First-principles data

When S on P's site next to a vacancy of In in zinc-blende InP [F-43m] (charge 0, spin 1, about Cs symmetry, nucleus: In with 4 P at 2.55 to 2.57 Å, 2.55 Å from the atom with the most spin, mean of 2 alike) is calculated with r2SCAN on HSE06 geometries (remark: the ground state is unsure; the isotropic part lacks core polarization; in a test radical the isotropic part was over 25% off the all-electron value), the isotropic ¹¹⁵In hyperfine coupling a is -43.0 MHz and the axial ¹¹⁵In hyperfine coupling b (A∥ = a + 2b) is 1.16 MHz.
When Mn on Ga's site in InGaZnO4 [P2/m] (Ga and Zn ordered in rows, charge -1, spin 5/2, about Cs symmetry, nucleus: In with 6 O at 2.17 to 2.23 Å, 3.66 Å from the atom with the most spin) is calculated with PBEsol on HSE06 geometries (remark: the isotropic part lacks core polarization), the isotropic ¹¹⁵In hyperfine coupling a is 16.7 MHz and the axial ¹¹⁵In hyperfine coupling b (A∥ = a + 2b) is 0.47 MHz.
When a Ga–Mo defect pair (Ga_In–Mo_In) in bixbyite In2O3 [Ia-3] (charge +1, spin 1, on the In site with 6 O at a mean 2.18 Å and the In site with 6 O at a mean 2.19 Å, about C1 symmetry, nucleus: In with 6 O at 2.13 to 2.26 Å, 3.38 Å from the atom with the most spin) is calculated with HSE (remark: the isotropic part lacks core polarization), the isotropic ¹¹⁵In hyperfine coupling a is 109 MHz and the axial ¹¹⁵In hyperfine coupling b (A∥ = a + 2b) is 2.19 MHz.
When an In–Zn defect pair (In_Ga–Zn_Ga) in β-Ga2O3 [C2/m] (charge 0, spin 1/2, on the Ga site with 4 O at a mean 1.84 Å and the Ga site with 6 O at a mean 2.00 Å, about Cs symmetry, nucleus: In with 6 O at 2.07 to 2.20 Å, part of the defect, 3.7 Å from the atom with the most spin) is calculated with r2SCAN on HSE06 geometries (remark: the isotropic part lacks core polarization), the isotropic ¹¹⁵In hyperfine coupling a is -14.1 MHz and the axial ¹¹⁵In hyperfine coupling b (A∥ = a + 2b) is -0.52 MHz.
When an In–N defect pair (In_Hf–N_O) in baddeleyite-type HfO2 (charge +1, spin 1/2, on the O site with 3 Hf at a mean 2.08 Å, about C1 symmetry, nucleus: In with 6 O at 2.09 to 2.31 Å, part of the defect, 3.1 Å from the atom with the most spin) is calculated with PBEsol on HSE06 geometries (remark: the isotropic part lacks core polarization), the isotropic ¹¹⁵In hyperfine coupling a is 0.84 MHz and the axial ¹¹⁵In hyperfine coupling b (A∥ = a + 2b) is 0.43 MHz.
We ran HSE on a Fe–In defect pair (Fe_Ga–In_Ga) in alpha-GaN (charge +1, spin 2, about Cs symmetry, nucleus: In with 4 N at 2.09 to 2.16 Å, part of the defect, 3.2 Å from the atom with the most spin) (remark: the isotropic part lacks core polarization) and found that its isotropic ¹¹⁵In hyperfine coupling a is 33.2 MHz and its axial ¹¹⁵In hyperfine coupling b (A∥ = a + 2b) is -0.44 MHz.